Calculated properties

Compound; Space group; Case; Functional; Mass that the first step gives off as O2 [%]
orthorhombic Co4BaRa3O12; Imm2, No. 44; -; r2SCAN+U; 1.3
orthorhombic Ra2Tl2O5; Ima2, No. 46; -; r²SCAN; 1.1
monoclinic CrRb3O4; P21, No. 4; -; r2SCAN+U; 2.7
orthorhombic AgGd2O4; Cmce, No. 64; -; r²SCAN; 2.2
hexagonal delafossite CuYO2; -; -; r²SCAN; 4.3
triclinic Co5P3O12; P1, No. 1; -; a search for the first decomposition (r2SCAN), in part estimated by learned potentials; 11.0
tetragonal CoK3O4; I-42m, No. 121; -; r2SCAN+U; 3.3
hexagonal lithium orthoborate (Li3BO3); P63/m, No. 176; -; r²SCAN; 33.5
triclinic Cu2MgP2O8; P1, No. 1; -; r²SCAN; 3.0
orthorhombic CrBaRbO4; Ama2, No. 40; -; a search for the first decomposition (r2SCAN+U), in part estimated by learned potentials; 2.5
La2NiScO6; P21/c; -; r²SCAN; 1.7
trigonal OsK3O5; P3121, No. 152; -; r²SCAN; 5.2
cubic double perovskite BiYBa2O6; -; -; r²SCAN; 2.4
monoclinic Co3Li7O10; C2/m, No. 12; species: O2, start: crystal; r2SCAN+U; 4.2
monoclinic PaRa2TlO6; C2/m, No. 12; -; r²SCAN; 2.4
monoclinic PbLi2Na2O4; C2/m, No. 12; -; r²SCAN; 4.8
monoclinic lithium nickel oxide (LiNiO2); C2, No. 5; -; r2SCAN+U; 8.2
tetragonal Bi2Lu2SrBa3O12; P-4m2, No. 115; -; r²SCAN; 1.1
monoclinic AlNiLi2O4; P2/m, No. 10; -; r2SCAN+U; 4.9
monoclinic PbCaRb2O4; C2/m, No. 12; -; r²SCAN; 2.2
alpha-bismuth triborate; -; -; r²SCAN; 7.1
rhombohedral barium manganate(V) (Ba3Mn2O8); R-3m, No. 166; -; a search for the first decomposition (r2SCAN+U), in part estimated by learned potentials; 1.6
Ba2MnNbO6; I4/mmm; -; r²SCAN; 1.5
triclinic BiB5O9; P1, No. 1; -; r²SCAN; 5.9
orthorhombic silver(III) oxide (Ag2O3); Fdd2, No. 43; -; r²SCAN; 6.1
KLiTl2O4; I-42m; -; a search for the first decomposition (r2SCAN), in part estimated by learned potentials; 1.9
triclinic PbLi2Cs2O4; P-1, No. 2; -; r²SCAN; 1.3
K3FeO4; I-42m; -; r²SCAN; 4.5
cubic CdTl2O4; Fd-3m, No. 227; -; r²SCAN; 4.1
Na4FeO5; P4/n; -; r2SCAN+U; 7.0
orthorhombic potassium plumbate (K2PbO3); Pnma, No. 62; -; r²SCAN; 3.2